First-principles data

Ba2ZnAsSb (P21/m); HSE; mean separation ⟨d⟩ between barium and its 2 closest neighbors: 3.201 Å